hexagonal ZrCl3 (space group P6_3/mcm, #193), Zr-site vanadium, 1 of 6 replaced by PBE+D3(BJ) -> substitution energy E_sub 1.44 eV
anti-Ruddlesden-Popper Sr4Sb2O by PBEsol -> average electron effective mass 0.20 m0
trigonal AlGa2N3 (space group P-3m1, #164), (10-10) face, film thickness 5.2 Å by PBEsol -> vacuum work function 5.23 eV
Ge3Si3N8 (space group Pm), Ga substituting for Si (site 2 of 3), 1 in 6 by PBEsol -> unit cell dimension a 7.906 Å, cell length b 3.013 Å, length of lattice vector c 7.909 Å, mean distance between the dopant and its 4 nearest neighbours 1.880 Å, change in cell volume per atom 2.231 %
tetragonal TiTa2N3 (space group I4/mmm, #139), (0 0 1) face, film thickness 6.5 Å by vdW-DF-cx -> vacuum work function 2.59 eV
RuIrGeSi (space group P4mm) by AM05 -> DOS within ~0.2 eV of E_F 0.466 states/eV per atom
monoclinic SiGe2N4 (space group P2_1/m, #11) by PBE0@PBE -> calculated band-gap energy 5.13 eV
rhombohedral Hg4ZnTe5 (space group R3m, #160), (11-20) face, film thickness 4.5 Å by PBEsol -> calculated band-gap energy 1.45 eV